DFT results

At the ωB97X-D3(BJ) level, the product complex of the gas-phase ligand exchange Ti(CH3)Cl3 + Al(N(CH3)2)3 → Ti(N(CH3)2)(CH3)Cl2 + Al(N(CH3)2)2Cl (multiplicity: singlet) shows a Ti–Cl distance (bond broken in the reaction) of 3.89 Å, a Mayer bond order of the reaction's scissile Ti–Cl bond of 0.00, an Al–N distance (bond broken in the reaction) of 1.92 Å, a Mayer bond order of the reaction's scissile Al–N bond of 0.62, a r(Ti–N) for the bond made in the reaction of 2.14 Å and a Mayer bond order of the Ti–N bond formed in the reaction of 0.61.